Formula & Symmetry & Method & Result \\
\hline
Cu₂Na₂O₁₁Si₄ & P-1, no. 2 & r2SCAN & elastic tensor component C44 23.6 GPa; elastic tensor component C55 34.6 GPa; elastic tensor component C66 50.6 GPa; elastic tensor component C14 12.9 GPa; elastic tensor component C15 -25.5 GPa; elastic tensor component C16 -3.6 GPa \\
Pb₂ZnCl₆ (lead zinc chloride) & C2/c, no. 15 & r²SCAN+rVV10 & formation enthalpy -1.40 eV/atom \\
Pd₄Cu₂B (palladium copper boride) & C2/m, no. 12 & r2SCAN & resistivity × MFP, worst axis 11.7 ×10⁻¹⁶ Ω m² \\
Sr₂TiRuO₆ (strontium titanium ruthenium oxide) & P4/mmm, no. 123 & r2SCAN & mean combined spin moment of each Ru atom and the polarization it induces 1.99 Bohr magnetons \\